r2SCAN predicts that an O atom (bonded to 2 In and 2 Zn; 2.86 Å from the defect) at interstitial H (charge -1; as H on metal; nearest metals Zn at 1.8 Å, Ga at 1.8 Å, In at 2.1 Å, In at 2.7 Å and Zn at 3.1 Å) in InGaZnO<sub>4</sub> in the amorphous phase (remark: such values missed their lab check; a learned potential made the glass; usually not the lowest form at this charge) has a quadrupole coupling C_Q of ¹⁷O of -3.43 MHz and a field-gradient asymmetry η of 0.45.
r2SCAN + T-matrix and Boltzmann transport gives a B interstitial (B<sub>i</sub>) in AlAs (charge +1, no free-carrier scattering, 1e20 defects/cm³) (remark: this method missed its lab check on dopants that give free carriers; the defect's scattering is probably a little low) a reduction of the lattice thermal conductivity at 300 K of 68 % and an added thermal resistivity at 300 K of 21 m K/kW.
r2SCAN+rVV10//rev-vdW-DF2 predicts that CO adlayer on the Si-terminated CoSi<sub>2</sub> (111) facet (1.12 nm² cell) (remark: not checked against measurements; at best metastable in rev-vdW-DF2; a forced packing, past saturation) has a mean adsorption energy per adsorbate (negative if bound) (13.5 per nm²) of -0.73 eV.
r2SCAN-D4//ωB97X-D3(BJ) gives Cl⁻ production by DEA to gas-phase WO<sub>2</sub>Cl<sub>2</sub> with WO<sub>2</sub>Cl as the neutral fragment (remark: not checked against measurements) a thermochemical threshold energy at 0 K of 1.16 eV.
rev-vdW-DF2 predicts that CH<sub>3</sub>NCH<sub>2</sub>* + O* → CH<sub>3</sub>NCH* + OH* on W(110) has a C-H distance in the transition state (breaking bond) of 1.56 Å, a H-O distance in the transition state (forming bond) of 1.22 Å, a magnitude of the transition state's imaginary frequency (rigid slab) of 1364 cm-1, a net Bader charge on the adsorbate in the transition state of -1.83 e and a zero-point correction to the forward barrier of -0.10 eV.
transition-state theory on optB88-vdW//r2SCAN+rVV10 gives the reaction N-H* + MoCl5 → N-MoCl4* + HCl at a full inhibitor layer of methanesulfonic acid (bound by MeSO3H + NH2* → CH3SO3* + NH3; 3.4 per nm²), less one molecule per cell, on amorphous Si<sub>3</sub>N<sub>4</sub> with surface densities of 4.3 NH<sub>2</sub> and 4.3 NH per nm² (1.16 nm² cell, gas at 10 Pa) (remark: not checked against measurements; its edge-sharing tetrahedra may be unusually reactive; one patch of a glass that a learned potential made; the slab has a lower form; with estimated vibrations) a Arrhenius activation energy of the reaction from the adsorbed state (400 °C) of 0.77 eV, a log10 of the rate constant of the reaction from the adsorbed state in s⁻¹ (400 °C) of 7.4, a log10 of the reverse rate constant in s⁻¹ (400 °C) of 10.2, a Arrhenius activation energy of desorption of the gaseous product (400 °C) of 0.94 eV, a log10 of the rate constant of desorption of the gaseous product in s⁻¹ (400 °C) of 9.0 and a log10 of the reaction probability per collision (400 °C) of -4.0.
ωB97M-V//ωB97X-D3(BJ) gives the gas-phase dissociative ionization e⁻ + GeH2Br2 → GeH2Br⁺ + Br + 2 e⁻ (remark: not checked against measurements) a thermochemical threshold energy at 0 K of 11.18 eV.
scalar-relativistic PBE0 gives the isolated neutral S–Rh diatomic system (lowest electronic state found, spin-unrestricted) (remark: unlike r2SCAN's) a net number of unpaired spins (0.9 Å apart) of 1.
one-shot HSE06 on r2SCAN+rVV10 orbitals and geometries gives a free-standing (001) film of 6 cation layers cut from polar orthorhombic (Pca21) Hf0.5Zr0.5O2 (polar axis c, Hf and Zr in alternate planes, with 1 × (O added as a peroxide) on each face per 26 Å² cell, faces named by its polarization as cut) (remark: not checked against measurements; the film left that phase as it relaxed, and what it became depends on the search; rough, as the bare film leaves this phase) an energy change from the bare film (per O added as a peroxide, taking up O2, negative if favorable) of 0.134 eV.
r2SCAN+rVV10 gives AlN, layered hexagonal, buckling suppressed by constraint, cation-site dopants Zn (6.25%) and Mo (2.08%) (stress-free, one quasi-random Al44Zn3MoN48 cell) (remark: not checked against measurements) an energy relative to the wurtzite phase of 205.6 meV per formula unit.
ωB97X-D3(BJ) predicts that gaseous Si(NCO)2⁺ (doublet, cation of: bis(isocyanato)silicon) has a Hirshfeld charge on the Si atom of 0.81 e, a Hirshfeld charge on each isocyanato ligand of 0.09 e, a Hirshfeld spin population on the Si atom of 0.71 and a Hirshfeld spin population on each isocyanato ligand of 0.14.
scalar-relativistic PBE0 gives the isolated neutral K–As diatomic system (lowest electronic state found, head-on collision, by centre-of-mass energy) (remark: not checked against measurements) a distance of closest approach (at 1000 eV) of 0.527 Å and a distance of closest approach (at 3000 eV) of 0.3557 Å.
PBEsol on HSE06 geometries predicts that Au on Si's site in alpha-quartz SiO2 (P3221) (charge -2, spin 1/2, about C1 symmetry, nucleus: O with 1 Si at 1.57 Å and 1 Au at 1.97 Å, 1.97 Å from the atom with the most spin, the higher in isotropic coupling's size of 2 such) has an isotropic ¹⁷O hyperfine coupling a of -8.71 MHz, an axial ¹⁷O hyperfine coupling b (A∥ = a + 2b) of -9.46 MHz, a quadrupole coupling eQVzz/h of ¹⁷O of -4.85 MHz and a net spin on the atom (in its Voronoi cell) of 0.062 electrons.
r2SCAN predicts that AlN (wurtzite), Mg content 8.33% and Zr content 8.33% of cation sites ((0001) film at 0% biaxial strain, one quasi-random Al40Mg4Zr4N48 cell, single domain) (remark: not checked against measurements) has a piezoelectric constant e33 of 1.86 C/m², a piezoelectric constant e31 of -0.64 C/m², a piezoelectric constant e15 of -0.31 C/m² and a piezoelectric constant e31,f of a clamped film of -1.34 C/m².
ωB97X-D3(BJ) gives gaseous HOI (name: hypoiodous acid) a O-H distance of 0.964 Å, a O-I distance of 1.969 Å and a H-O-I angle of 106 degrees.
scalar-relativistic MP2 predicts that the isolated neutral Se–Ba diatomic system (lowest electronic state found, relative to the separate atoms) (remark: not checked against measurements) has an interaction energy (0.7 Å apart) of 925.0 eV, an interaction energy (0.8 Å apart) of 560.0 eV, an interaction energy (0.9 Å apart) of 352.8 eV, an interaction energy (1 Å apart) of 232.4 eV, an interaction energy (1.1 Å apart) of 157.6 eV and an interaction energy (1.2 Å apart) of 108.2 eV.
r2SCAN gives the H-H pair (H<sub>i</sub>–H<sub>i</sub>) in HfO<sub>2</sub> (Pca2<sub>1</sub>) (charge 0, C1 symmetry, local vibrational mode: the 4th highest of 4, mainly a rattling of the whole H2 molecule) a harmonic wavenumber of 959 cm-1.
rev-vdW-DF2 predicts that the reaction Al(CH3)(Cp)* → Al(Cp)* + CH3* on Al-terminated Al3Ta(110) has a Al-C distance in the transition state (breaking bond) of 3.65 Å, a magnitude of the transition state's imaginary frequency (rigid slab) of 76 cm-1 and a zero-point correction to the forward barrier of -0.04 eV.
r2SCAN+rVV10//rev-vdW-DF2 gives adsorbed cyclo[CH<sub>2</sub>CH<sub>2</sub>CH<sub>2</sub>CH<sub>2</sub>CH<sub>2</sub>CH<sub>2</sub>CH<sub>2</sub>CH<sub>2</sub>] on the Si-terminated IrSi(011) surface (axes b < a < c) (remark: the same calculation in rev-vdW-DF2 missed its lab check) an adsorption energy (negative if bound) of -0.74 eV and a formation energy (against CH4(g) and H2(g)) of 5.44 eV.
rev-vdW-DF2 predicts that the band of the symmetric Si-B stretch of BH2 bonded to two Si (mixed with the motion of the slab's own bonds; one mode per cell) at the reacting site after the step B2H6(g) → BH3* + BH3(g) (at the two atoms of one dimer (bare Si and bare Si)) on H/Si(001)-(2×1) (fully covered apart from the reacting sites) (2.4 nm² cell) (remark: the product may have lower forms) has a harmonic wavenumber of 577 cm-1.
LAK + Landauer transport gives the 60° (-9 3 4)/(-5 -1 20) asymmetric grain boundary in C11b MoSi<sub>2</sub> (remark: the same calculation in r2SCAN missed its lab check on pure metals' clean boundaries; a lower structure may exist; sensitive to the cell, as the crystal has few channels; a form of nearly equal energy has another resistance; may not be converged) a specific resistance of 26.2 fΩ m², a mean electron reflection probability (incident from the (-9 3 4) grain) of 73.0 %, a mean electron reflection probability (incident from the (-5 -1 20) grain) of 76.4 % and a Landauer conductance per area of 0.02853 ×10¹⁵ S/m².
HISS gives an interstitial O2 molecule in amorphous In-Ga-Zn oxide (In:Ga:Zn = 1:1:4) (at a site beside a void where it rests at charge 0 as a triplet O2 molecule, with O bonded to no metal, and O bonded to Zn at 2.38 Å, Fermi level at the conduction band minimum, against O2 gas) (remark: a learned potential made the glass; not checked against measurements, and a related check on crystals missed; without dispersion; one site in one model) a formation energy (charge 0) of 1.44 eV, a formation energy (charge -1) of 0.05 eV and a formation energy (charge -2) of -1.07 eV.
scalar-relativistic CCSD(T) gives the isolated neutral Ti–Pb diatomic system (lowest electronic state found, relative to the separate atoms) (remark: not checked against measurements) an interaction energy (0.45 Å apart) of 3284.0 eV, an interaction energy (0.5 Å apart) of 2395.1 eV, an interaction energy (0.6 Å apart) of 1341.0 eV, an interaction energy (0.7 Å apart) of 772.5 eV, an interaction energy (0.8 Å apart) of 465.8 eV and an interaction energy (0.9 Å apart) of 293.9 eV.
r2SCAN predicts that GaN (wurtzite), Zn content 8.33% and Ti content 8.33% of cation sites ((0001) film at +2% biaxial strain, one quasi-random Ga40Zn4Ti4N48 cell, single domain) (remark: not checked against measurements) has an elastic constant C11 of 304 GPa, an elastic constant C12 of 107 GPa, an elastic constant C13 of 94 GPa, an elastic constant C33 of 313 GPa and an elastic constant C44 of 92 GPa.